Relaxed structures from a DFT study of Gd on B's site in Al7BN8 (Cm)

They can include metastable forms and reference structures, such as a clean host or a free molecule. Learned potentials proposed many of the starting structures, and made any amorphous part.

A periodic cell (Al42B5GdN48, charge +2), relaxed in HSE06 with forces of up to 0.27 eV/Å left:
96
Lattice="9.7657 0 0.0055 4.8829 -9.1373 0.0027 -0.0177 0 -10.5579" pbc="T T T"
Al 4.863 -9.111 -10.516
N 7.983 -9.096 -10.499
Al 5.013 -6.07 -10.531
N 12.919 -6.089 -10.519
Al 4.892 -3.075 -10.543
Al 9.858 -3.068 -10.518
N 8.007 -3.009 -10.528
Al 5.012 0 -10.526
Al 2.383 -1.575 -10.158
Al 7.417 -7.418 -9.841
N 10.4 -7.573 -9.727
Al 12.231 -7.572 -9.689
Al 7.3 -1.546 -9.661
N 5.537 -7.624 -9.588
Al 2.49 -4.629 -9.606
N 10.375 -4.584 -9.612
N 5.515 -4.548 -9.607
Al 7.393 -4.489 -9.616
N 5.409 -1.558 -9.605
N 10.428 -1.492 -9.563
N 8.168 -7.134 -8.159
Al 4.713 -7.455 -7.894
Al 9.992 -7.485 -7.922
N 12.655 -7.353 -7.837
N 3.057 -4.682 -7.778
Al 4.966 -4.566 -7.831
Al 9.84 -4.523 -7.832
N 7.941 -4.298 -7.776
N 7.752 -1.677 -7.819
Al 9.6 -1.62 -7.847
Al 5.209 -1.525 -7.743
Gd 7.1 -8.979 -7.596
N 3.437 -1.545 -7.053
N 4.946 -9.103 -7.046
Al 12.404 -9.071 -6.961
N 10.521 -9.026 -7.032
N 5.554 -6.112 -6.987
B 12.181 -6.062 -6.991
N 10.616 -5.997 -6.968
Al 7.4 -5.912 -7.034
B 7.327 -3.051 -6.994
N 10.453 -2.987 -6.978
N 5.757 -3.115 -6.944
Al 2.52 -3.166 -6.82
N 3.204 -0.599 -5.737
N 12.738 -6.164 -5.367
N 7.899 -3.031 -5.388
Al 4.864 -6.117 -5.271
N 7.999 -6.092 -5.29
Al 9.879 -6.109 -5.253
Al 4.999 -0.076 -5.324
Al 4.975 -3.1 -5.227
Al 9.78 -3.051 -5.249
N 7.893 -0.022 -5.151
Al 9.736 -0.033 -5.192
N 3.114 -3.244 -5.105
N 10.3 -7.674 -4.353
N 5.518 -7.646 -4.35
Al 7.385 -4.55 -4.391
Al 12.19 -7.67 -4.318
Al 12.219 -4.676 -4.285
N 5.518 -4.647 -4.341
N 10.349 -4.573 -4.334
Al 2.504 -1.714 -4.331
N 5.502 -1.567 -4.331
Al 7.355 -1.536 -4.317
N 10.395 -1.541 -4.332
Al 7.305 -7.329 -4.192
Al 9.863 -7.62 -2.559
Al 4.956 -4.56 -2.577
Al 9.826 -4.588 -2.568
Al 4.966 -1.553 -2.568
Al 9.847 -1.516 -2.552
N 12.796 -7.757 -2.486
Al 4.937 -7.64 -2.548
N 7.955 -7.486 -2.495
N 7.908 -4.675 -2.549
N 3.034 -4.474 -2.485
N 3.041 -1.661 -2.483
N 7.935 -1.388 -2.481
Al 7.393 -9.107 -1.755
N 5.717 -6.089 -1.736
N 10.44 -6.09 -1.725
Al 12.273 -6.108 -1.667
B 7.332 -5.952 -1.72
B 2.463 -3.147 -1.749
N 5.553 -3.06 -1.698
N 10.603 -3.057 -1.707
Al 7.387 -3.033 -1.698
N 0.676 -0.005 -1.672
N 5.717 -0.024 -1.723
B 7.349 -0.021 -1.715
N 7.887 -5.946 -0.257
N 3.017 -3.151 -0.18
N 7.88 -0.008 -0.093
Al 9.786 -6.058 -0.015

A periodic cell (Al42B5GdN48), relaxed in DD-RSH-CAM with forces of up to 0.11 eV/Å left:
96
Lattice="9.7657 0 0.0055 4.8829 -9.1373 0.0027 -0.0177 0 -10.5579" pbc="T T T"
Al 0.016 -0.001 -10.551
Al 5.007 -6.08 -10.542
N 12.906 -6.093 -10.541
Al 9.89 -3.06 -10.54
N 8.024 -3.046 -10.543
N 3.112 -0.001 -10.495
Al 5.005 -0.001 -10.547
N 10.416 -7.588 -9.705
Al 12.261 -7.59 -9.693
Al 7.381 -7.531 -9.748
Al 2.499 -1.609 -9.75
N 5.533 -1.551 -9.709
Al 7.378 -1.549 -9.696
N 5.49 -7.627 -9.623
Al 2.489 -4.627 -9.641
N 10.371 -4.597 -9.62
N 5.489 -4.542 -9.623
Al 7.372 -4.512 -9.638
N 10.374 -1.512 -9.62
N 8.109 -7.244 -8.077
N 3.227 -1.893 -8.078
Al 4.807 -7.57 -7.873
Al 9.946 -7.509 -7.927
Al 4.937 -4.597 -7.852
Al 5.064 -1.631 -7.93
Al 9.689 -1.569 -7.871
N 12.681 -7.485 -7.814
N 3.029 -4.81 -7.79
Al 9.821 -4.543 -7.848
N 7.913 -4.33 -7.785
N 7.797 -1.653 -7.817
Gd 7.496 -9.136 -7.041
N 5.542 -6.115 -7.003
B 12.205 -6.094 -7.003
N 10.606 -6.046 -6.982
Al 7.385 -5.946 -7.011
Al 2.502 -3.194 -7.014
N 5.723 -3.094 -6.986
B 7.322 -3.045 -7.005
N 10.425 -3.023 -7.001
N 0.361 -0.002 -7.016
N 5.381 -0.001 -6.993
Al 7.331 -0.001 -6.968
N 12.764 -6.1 -5.396
N 7.882 -3.039 -5.398
Al 4.891 -6.104 -5.278
N 7.996 -6.11 -5.263
Al 5.002 -3.056 -5.251
N 3.114 -3.029 -5.267
Al 9.774 -3.035 -5.276
Al 9.885 -6.084 -5.248
N 7.884 -0.001 -5.206
Al 9.745 -0.001 -5.207
Al 4.97 -0.001 -5.129
N 3.131 -0.001 -4.877
N 5.502 -4.605 -4.366
Al 7.382 -4.59 -4.377
Al 2.5 -4.548 -4.38
N 10.384 -4.535 -4.363
N 5.482 -7.605 -4.345
N 10.408 -7.583 -4.314
Al 12.258 -7.614 -4.327
N 5.526 -1.556 -4.317
Al 7.375 -1.525 -4.329
N 10.366 -1.533 -4.343
Al 7.376 -7.543 -4.226
Al 2.494 -1.596 -4.229
Al 4.961 -7.626 -2.558
Al 9.848 -7.582 -2.551
Al 4.967 -4.566 -2.589
Al 9.849 -4.574 -2.586
N 3.05 -4.461 -2.551
Al 4.965 -1.558 -2.554
Al 9.845 -1.513 -2.555
N 12.816 -7.747 -2.495
N 7.932 -4.678 -2.547
N 7.935 -1.392 -2.498
N 7.929 -7.428 -2.432
N 3.046 -1.711 -2.435
N 5.714 -6.084 -1.736
B 7.363 -6.057 -1.71
N 10.446 -6.069 -1.71
Al 12.281 -6.086 -1.702
B 2.48 -3.082 -1.713
N 5.563 -3.069 -1.713
Al 7.398 -3.052 -1.704
N 10.597 -3.054 -1.733
N 0.688 -0.001 -1.711
Al 2.524 -0.001 -1.691
N 5.712 -0.001 -1.745
B 7.357 -0.001 -1.72
N 7.87 -6.016 -0.187
N 2.988 -3.123 -0.189
N 7.905 -0.001 -0.136
Al 9.77 -6.076 -0.006
Al 4.887 -3.064 -0.009

A periodic cell (Al42B5GdN48, charge -1, net moment 1 μB), relaxed in DD-RSH-CAM with forces of up to 0.14 eV/Å left:
96
Lattice="9.7657 0 0.0055 4.8829 -9.1373 0.0027 -0.0177 0 -10.5579" pbc="T T T"
Al 0.001 -0.003 -10.553
Al 9.869 -9.13 -10.543
Al 4.988 -6.087 -10.542
N 12.887 -6.087 -10.532
Al 9.878 -3.057 -10.549
N 3.095 -0.006 -10.481
N 10.397 -7.581 -9.694
Al 12.243 -7.579 -9.676
Al 7.365 -7.541 -9.725
Al 7.362 -4.51 -9.674
Al 2.488 -1.613 -9.744
N 5.521 -1.548 -9.718
Al 7.369 -1.546 -9.729
N 5.474 -7.63 -9.616
Al 2.48 -4.618 -9.639
N 10.364 -4.591 -9.619
N 5.477 -4.544 -9.633
N 10.364 -1.515 -9.62
N 3.216 -1.892 -8.073
N 8.091 -7.27 -8.047
Al 4.795 -7.569 -7.868
Al 9.931 -7.513 -7.915
Al 4.929 -4.598 -7.86
Al 5.056 -1.632 -7.938
N 7.786 -1.646 -7.856
Al 9.674 -1.576 -7.872
N 12.67 -7.481 -7.799
N 3.019 -4.806 -7.787
Al 9.809 -4.538 -7.849
N 7.902 -4.344 -7.83
N 5.534 -6.113 -7.003
B 12.199 -6.095 -7
N 10.595 -6.045 -6.981
Al 7.38 -5.938 -7.002
Al 2.491 -3.192 -7.004
N 5.707 -3.098 -7.009
B 7.318 -3.051 -7.041
N 10.414 -3.023 -6.989
N 0.338 -0.002 -7.015
Gd 2.589 -0.017 -7.017
N 5.374 -0.007 -6.99
Al 7.327 -0.015 -6.963
N 7.857 -3.038 -5.523
N 12.763 -6.101 -5.392
Al 4.894 -6.097 -5.272
N 7.988 -6.087 -5.25
Al 5.013 -3.055 -5.256
N 3.117 -3.027 -5.262
Al 9.876 -6.081 -5.244
Al 9.736 -3.033 -5.249
N 7.87 -0.023 -5.194
Al 9.729 0 -5.202
Al 4.979 -0.006 -5.12
N 8.022 -9.131 -4.865
N 5.507 -4.6 -4.366
Al 2.498 -4.547 -4.372
N 10.388 -4.542 -4.365
N 10.372 -1.519 -4.352
N 5.475 -7.605 -4.343
N 10.402 -7.58 -4.311
Al 12.252 -7.621 -4.32
Al 7.407 -4.528 -4.339
N 5.534 -1.561 -4.315
Al 7.404 -1.59 -4.29
Al 7.373 -7.532 -4.217
Al 2.493 -1.592 -4.222
Al 4.944 -7.635 -2.553
Al 4.98 -4.57 -2.587
Al 9.796 -4.542 -2.596
Al 4.978 -1.551 -2.552
Al 9.789 -1.541 -2.57
N 12.802 -7.705 -2.491
Al 9.831 -7.569 -2.545
N 7.89 -4.809 -2.488
N 3.057 -4.45 -2.545
N 7.916 -7.466 -2.42
N 3.052 -1.712 -2.43
N 7.893 -1.258 -2.437
Al 7.433 -3.049 -1.806
N 10.567 -9.112 -1.731
B 12.231 -9.098 -1.705
N 5.689 -6.107 -1.724
B 7.357 -6.093 -1.698
Al 12.265 -6.061 -1.701
N 10.429 -6.048 -1.714
B 2.484 -3.077 -1.711
N 5.578 -3.068 -1.724
N 10.612 -3.052 -1.725
N 0.67 -0.019 -1.714
Al 2.507 -0.019 -1.684
N 7.859 -6.044 -0.162
N 2.994 -3.12 -0.184
N 12.774 -9.107 -0.108
Al 9.758 -6.071 -0.009
Al 4.895 -3.063 -0.027
N 8.031 -3.044 -0.032

A periodic cell (Al42B5GdN48, charge -2), relaxed in DD-RSH-CAM with forces of up to 0.15 eV/Å left:
96
Lattice="9.7657 0 0.0055 4.8829 -9.1373 0.0027 -0.0177 0 -10.5579" pbc="T T T"
Al -0.004 -0.006 -10.556
Al 9.859 -9.123 -10.541
Al 4.979 -6.095 -10.541
N 12.877 -6.082 -10.525
N 3.086 -0.011 -10.472
Al 7.37 -1.546 -9.765
Al 7.361 -7.552 -9.703
N 10.388 -7.577 -9.683
Al 12.236 -7.571 -9.661
Al 7.364 -4.51 -9.709
Al 2.487 -1.617 -9.74
N 5.518 -1.545 -9.729
N 5.469 -7.634 -9.609
Al 2.48 -4.611 -9.637
N 10.366 -4.586 -9.621
N 5.476 -4.548 -9.644
N 10.364 -1.519 -9.621
N 3.212 -1.892 -8.07
N 8.083 -7.286 -8.021
Al 4.793 -7.57 -7.863
Al 9.925 -7.517 -7.903
Al 4.931 -4.599 -7.869
Al 9.806 -4.534 -7.851
N 7.901 -4.355 -7.872
Al 5.056 -1.632 -7.948
N 7.783 -1.639 -7.896
Al 9.668 -1.582 -7.875
N 12.668 -7.479 -7.787
N 3.02 -4.807 -7.785
B 7.322 -3.053 -7.08
N 5.536 -6.111 -7.004
B 12.201 -6.098 -6.992
N 10.593 -6.045 -6.979
Al 7.385 -5.927 -6.991
Al 2.489 -3.194 -6.996
N 5.699 -3.1 -7.032
N 10.412 -3.024 -6.984
N 0.328 -0.005 -7.015
Gd 2.58 -0.028 -6.996
N 5.379 -0.013 -6.989
Al 7.333 -0.031 -6.956
N 7.845 -3.033 -5.623
N 12.77 -6.103 -5.392
Al 4.905 -6.091 -5.267
Al 5.033 -3.054 -5.261
N 3.127 -3.024 -5.262
N 7.989 -6.061 -5.236
Al 9.874 -6.074 -5.238
Al 9.704 -3.031 -5.226
N 7.867 -0.044 -5.181
Al 9.722 -0.004 -5.197
Al 4.995 -0.011 -5.114
N 8.036 -9.123 -4.856
N 5.517 -4.596 -4.367
Al 2.506 -4.545 -4.367
N 10.403 -4.545 -4.368
N 10.391 -1.509 -4.361
N 5.478 -7.605 -4.344
N 10.405 -7.577 -4.309
Al 12.255 -7.63 -4.316
Al 7.441 -4.45 -4.292
N 5.545 -1.564 -4.315
Al 7.379 -7.516 -4.209
Al 7.436 -1.663 -4.248
Al 2.503 -1.588 -4.214
Al 4.937 -7.647 -2.55
Al 5.002 -4.575 -2.587
Al 9.75 -4.513 -2.609
Al 9.74 -1.57 -2.588
Al 5.002 -1.546 -2.551
N 12.798 -7.668 -2.489
Al 9.823 -7.558 -2.542
N 3.071 -4.443 -2.542
N 7.912 -7.502 -2.41
N 7.864 -4.903 -2.443
N 3.067 -1.713 -2.426
N 7.867 -1.167 -2.397
Al 7.47 -3.051 -1.91
N 10.554 -9.089 -1.721
B 12.227 -9.059 -1.693
N 5.676 -6.13 -1.715
B 7.355 -6.132 -1.683
N 10.421 -6.03 -1.717
Al 12.257 -6.039 -1.701
B 2.491 -3.076 -1.713
N 5.595 -3.069 -1.732
N 10.633 -3.051 -1.723
N 0.66 -0.037 -1.718
Al 2.497 -0.038 -1.681
N 3.005 -3.119 -0.18
N 12.771 -9.081 -0.088
N 7.858 -6.071 -0.14
N 8.033 -3.044 -0.074
Al 9.755 -6.067 -0.012
Al 4.907 -3.064 -0.042
Al 9.893 -3.057 -0.005

A periodic cell (Al42B5GdN48, charge +1, net moment 1 μB), relaxed in DD-RSH-CAM:
96
Lattice="9.7657 0 0.0055 4.8829 -9.1373 0.0027 -0.0177 0 -10.5579" pbc="T T T"
Al 0.017 -0.001 -10.553
Al 5.006 -0.001 -10.552
Al 5.018 -6.074 -10.548
N 12.917 -6.101 -10.539
Al 9.9 -3.065 -10.545
N 8.034 -3.039 -10.542
N 3.116 -0.001 -10.492
Al 7.393 -7.529 -9.753
Al 2.511 -1.61 -9.755
N 10.413 -7.588 -9.703
Al 12.254 -7.598 -9.711
N 5.529 -1.551 -9.707
Al 7.369 -1.543 -9.714
N 5.5 -7.629 -9.618
Al 2.495 -4.633 -9.645
N 10.378 -4.597 -9.617
N 5.495 -4.542 -9.62
Al 7.379 -4.508 -9.642
N 10.383 -1.509 -9.614
N 8.098 -7.264 -8.063
N 3.217 -1.876 -8.065
Al 4.781 -7.495 -7.916
Al 9.936 -7.504 -7.93
Al 4.948 -4.587 -7.851
Al 5.055 -1.635 -7.933
Al 9.658 -1.644 -7.913
N 12.678 -7.506 -7.814
N 3.037 -4.813 -7.786
Al 9.831 -4.552 -7.848
N 7.922 -4.328 -7.783
N 7.789 -1.636 -7.817
Gd 2.583 0 -7.052
N 5.549 -6.115 -7
B 12.207 -6.078 -6.985
N 10.614 -6.05 -6.98
Al 7.394 -5.944 -7.004
Al 2.511 -3.196 -7.008
N 5.73 -3.09 -6.984
B 7.323 -3.06 -6.991
N 10.432 -3.021 -6.998
N 0.242 -0.001 -7.008
N 5.347 -0.001 -6.995
Al 7.283 -0.002 -6.976
N 12.769 -6.098 -5.398
N 7.886 -3.041 -5.401
Al 4.895 -6.098 -5.273
N 8.003 -6.108 -5.262
N 3.121 -3.031 -5.265
Al 9.777 -3.041 -5.27
Al 9.89 -6.084 -5.244
Al 5.007 -3.055 -5.247
N 7.902 -0.001 -5.236
Al 4.95 -0.001 -5.128
Al 9.75 -0.001 -5.112
N 3.109 -0.001 -4.908
N 5.508 -4.603 -4.366
Al 7.388 -4.593 -4.37
Al 2.506 -4.546 -4.373
N 10.391 -4.536 -4.363
N 5.492 -7.597 -4.337
N 10.411 -7.591 -4.319
Al 12.259 -7.608 -4.332
N 5.528 -1.547 -4.322
Al 7.376 -1.532 -4.335
N 10.375 -1.541 -4.335
Al 7.388 -7.537 -4.224
Al 2.505 -1.603 -4.226
Al 4.975 -4.563 -2.588
Al 9.857 -4.576 -2.585
Al 4.976 -1.557 -2.552
N 12.824 -7.75 -2.507
Al 4.969 -7.619 -2.544
Al 9.859 -7.583 -2.549
N 7.942 -4.681 -2.545
N 3.06 -4.46 -2.548
Al 9.853 -1.52 -2.542
N 7.942 -1.39 -2.51
N 7.939 -7.433 -2.433
N 3.056 -1.707 -2.435
N 5.724 -6.082 -1.734
B 7.375 -6.058 -1.71
N 10.457 -6.071 -1.712
Al 12.29 -6.085 -1.705
B 2.492 -3.082 -1.713
N 5.574 -3.068 -1.715
Al 7.407 -3.054 -1.707
N 10.607 -3.056 -1.731
N 0.693 -0.001 -1.708
Al 2.53 -0.001 -1.689
N 5.721 0 -1.746
B 7.364 -0.002 -1.731
N 7.879 -6.015 -0.185
N 2.996 -3.125 -0.187
N 7.909 -0.002 -0.144
Al 9.778 -6.073 -0.012
Al 4.895 -3.066 -0.015

A periodic cell (Al42B5GdN48, charge +2), relaxed in DD-RSH-CAM with forces of up to 0.21 eV/Å left:
96
Lattice="9.7657 0 0.0055 4.8829 -9.1373 0.0027 -0.0177 0 -10.5579" pbc="T T T"
Al 4.859 -9.107 -10.52
N 7.985 -9.097 -10.507
Al 5.008 -6.068 -10.529
N 12.915 -6.086 -10.519
Al 4.889 -3.068 -10.541
Al 9.85 -3.074 -10.517
N 8.003 -3.01 -10.53
Al 5.012 -0.001 -10.522
Al 2.359 -1.568 -10.189
Al 7.41 -7.427 -9.833
N 10.399 -7.574 -9.723
Al 12.227 -7.567 -9.69
Al 7.303 -1.547 -9.661
N 5.529 -7.621 -9.591
Al 2.484 -4.627 -9.608
N 10.369 -4.589 -9.613
N 5.508 -4.546 -9.607
Al 7.384 -4.486 -9.618
N 5.417 -1.556 -9.604
N 10.414 -1.493 -9.575
N 8.158 -7.153 -8.149
Al 4.719 -7.461 -7.89
Al 9.988 -7.49 -7.922
N 12.663 -7.357 -7.837
N 3.057 -4.68 -7.779
Al 4.966 -4.565 -7.831
Al 9.843 -4.521 -7.832
N 7.941 -4.309 -7.776
N 7.763 -1.679 -7.82
Al 9.61 -1.615 -7.844
Al 5.215 -1.526 -7.742
Gd 7.115 -9.01 -7.583
N 4.959 -9.1 -7.042
Al 12.405 -9.075 -6.959
N 10.523 -9.03 -7.032
N 5.553 -6.112 -6.989
B 12.18 -6.067 -6.995
N 10.615 -6 -6.973
Al 7.399 -5.92 -7.032
B 7.331 -3.059 -6.999
N 10.454 -2.988 -6.976
N 3.452 -1.556 -7.042
N 5.766 -3.115 -6.944
Al 2.52 -3.166 -6.818
N 3.221 -0.615 -5.742
N 12.741 -6.163 -5.366
N 7.906 -3.029 -5.386
Al 4.864 -6.109 -5.274
N 8.001 -6.085 -5.288
Al 9.882 -6.111 -5.255
Al 5.004 -0.078 -5.325
Al 4.977 -3.097 -5.227
Al 9.783 -3.05 -5.248
N 7.903 -0.02 -5.151
Al 9.742 -0.028 -5.191
N 3.116 -3.246 -5.106
N 10.306 -7.673 -4.355
Al 7.384 -4.542 -4.391
Al 12.193 -7.67 -4.323
N 5.512 -7.635 -4.345
Al 12.218 -4.673 -4.289
N 5.519 -4.643 -4.339
N 10.348 -4.575 -4.333
Al 2.505 -1.715 -4.339
N 5.508 -1.567 -4.331
Al 7.358 -1.532 -4.321
N 10.395 -1.539 -4.332
Al 7.289 -7.293 -4.173
Al 9.866 -7.619 -2.565
Al 4.956 -4.555 -2.577
Al 9.824 -4.59 -2.569
Al 4.968 -1.552 -2.569
Al 9.85 -1.513 -2.554
N 12.795 -7.754 -2.487
Al 4.935 -7.639 -2.543
N 7.959 -7.487 -2.498
N 7.905 -4.673 -2.545
N 3.032 -4.48 -2.487
N 3.04 -1.657 -2.488
N 7.937 -1.392 -2.483
Al 7.391 -9.099 -1.761
B 2.463 -3.154 -1.751
N 5.715 -6.083 -1.733
N 10.436 -6.09 -1.726
Al 12.265 -6.108 -1.665
B 7.331 -5.944 -1.707
N 5.548 -3.057 -1.696
N 10.602 -3.057 -1.706
Al 7.379 -3.03 -1.695
N 0.677 -0.004 -1.674
N 5.716 -0.022 -1.722
B 7.348 -0.021 -1.716
N 7.883 -5.954 -0.247
N 3.014 -3.146 -0.18
N 7.879 -0.006 -0.09
Al 9.785 -6.064 -0.017
